DFT results

We ran PBEsol on r2SCAN+rVV10 geometries on an unsupported 8-cation-layer (100) slab cleaved from ferroelectric o-Hf0.5Zr0.5O2 (Pca21) (polar axis ∥ c, alternating Hf/Zr planes, relaxed in-plane cell, as-cut areas, clean, +/− faces from as-cut P) (remark: not checked against measurements) and found that its bulk energy difference ΔE, parent phase minus monoclinic (P21/c) phase is 55.2 meV per cation. When a T-phase (P42/nmc) HfO2 (001) film with 3 layers of metal ions and vacuum on both sides (indices based on a 3.6 × 3.6 × 5.2 Å unit cell, bare surfaces, symmetry preserved) is calculated with PBEsol on r2SCAN+rVV10 geometries (remark: not checked against measurements), the bulk energy difference ΔE, parent phase minus monoclinic (P21/c) phase is 134.8 meV per cation. We ran HSE06 on r2SCAN+rVV10 geometries on an unsupported 2-cation-layer (010) slab cleaved from ferroelectric o-ZrO2 (Pca21) (bare slab, in-plane cell relaxed, areas taken before relaxation, polar axis [001]) (remark: not checked against measurements) and found that its bulk energy difference ΔE, parent phase minus monoclinic (P21/c) phase is 62.7 meV per cation.